Calculations on LiLuNiSn (F-43m, no. 216) with PBEsol+DMFT yield a largest lasting moment of a d shell in the paramagnet of 0.009 μB and a largest instantaneous moment of a d shell of 0.982 μB.

Calculations on ferroelectric LiTaO3 (R3c) with LAK (remark: doubtful) yield a hole mass (harmonic mean over directions) of 1.969 m_e.

With MS-B86bl, we obtain for WO3 (Pm-3m) (remark: doubtful) a hole mass (harmonic mean over directions) of 1.700 m_e.

Calculations on Zn7Cu (Fmmm) (-1.5% biaxial strain in the (010) plane) with r²SCAN (remark: doubtful: the k-mesh, or the interpolation on it, may be too coarse) yield a density of states within about 0.2 eV of the Fermi level of 0.286 states/eV per atom.